First-principles data

Calculations on (CH₃)₃CNH₂* → (CH₃)₃CNH* + H* on Mo(110) precovered with 2.9 (CH₃)₃CN/nm² (cell cross-section 1.75 nm^2) with RPBE//rev-vdW-DF2 yield a TS energy vs. gas-phase reactant of 2.44 eV.

With optB88-vdW//rev-vdW-DF2, we obtain for bond scission in (CH₃)₂NNH₂* to give N(CH₃)₂* and NH₂* on Rh(111) with a pre-existing PF₃ adlayer of density 3.0 nm⁻² (cell cross-section 1.01 nm^2) (remark: the same calculation in rev-vdW-DF2 missed its lab check on clean surfaces' barriers; the layer rearranges into a higher form than its reference, and a lower one may exist; any barrier to entering the layer is left out) a TS energy vs. gas-phase reactant of -1.44 eV.

Calculations on NH₃* → NH₂* + H* on Ir(111) already carrying 9.7 × 10¹⁴ O adatoms/cm² (cell cross-section 1.03 nm^2) with r2SCAN+rVV10//rev-vdW-DF2 (remark: the same calculation in rev-vdW-DF2 missed its lab check on clean surfaces' barriers; the barrier may be too high, as the path starts above the reactants' lowest state; the layer rearranges into a higher form than its reference, and a lower one may exist; the search may have missed a lower arrangement of the layer) yield a TS energy vs. gas-phase reactant of 0.54 eV and a change in apparent activation energy relative to the clean surface, both measured from the gas phase of 0.61 eV.

Calculations on HCOOH(a) → CHOH(a) + O(a) on Ru(0001) precovered with 2.9 trimethylenemethane/nm² (1.02 nm² cell, tmm: trimethylenemethane) with RPBE//rev-vdW-DF2 (remark: the barrier may be too high, as the path starts above the reactants' lowest state) yield a TS energy vs. gas-phase reactant of 2.10 eV and a change in apparent activation energy relative to the clean surface, both measured from the gas phase of 1.38 eV.